According to r2SCAN+U shifted to the HSE06 gap, monoclinic Ca3Mn2WO9 (P2_1/c, No. 14) has a refractive index along the b axis at 589 nm of 2.29, a refractive index at 589 nm in a direction 5° from the a axis of 2.80 and a refractive index n for 589 nm light polarised almost normal to the a–b plane of 3.08.
At the r2SCAN level, rhombohedral Sc4Pd2Al (R-3m, No. 166) (remark: metallic, and in good metals electrons carry most of the heat) shows a Pugh's ratio B/G of 3.71, a longitudinal wave speed cL of 4.88 km s⁻¹, a shear wave velocity of 2.17 km s⁻¹, an average sound speed v_avg of 2.45 km s⁻¹, a Debye temperature of 269 K and a minimum lattice thermal conductivity of 0.70 W/(m K).
According to r2SCAN+U, orthorhombic NH4FeMo2O8 (Pnma, No. 62) has a mean combined spin moment of each Fe atom and the polarization it induces of 5 Bohr magnetons.
At the r2SCAN level, monoclinic Fe2Sb3Te (Pm, No. 6) shows a mean net atomic charge of Fe from Bader analysis of 0.14 e, a mean net atomic charge of Sb from Bader analysis of 0.00 e and a mean net atomic charge of Te from Bader analysis of -0.27 e.
According to r2SCAN, rhombohedral Ag2Cr3TaS8 (R-3m, No. 166) has an electron effective mass m* of 0.43 m0.
According to r2SCAN, Ba3AgBiO6 (R-3c) has a Vzz(Bi) of 2.42 ×10²¹ V/m², a bismuth electric field gradient (EFG) asymmetry parameter of 0.00, an abs(CQ) for Bi of 24.6 MHz, a highest Bi NQR frequency of 4.11 MHz, a Vzz(O) of 7.95 ×10²¹ V/m² and an oxygen electric field gradient (EFG) asymmetry parameter of 0.37.
At the r2SCAN level, monoclinic Eu3(BO3)2F3 (C2/c, No. 15) shows a total magnetic moment per atom of 1.29 μ_B/atom.
According to r2SCAN, monoclinic La2Ni2Ag3 (C2/m, No. 12) has a cell volume per atom of 20.3 A^3/atom.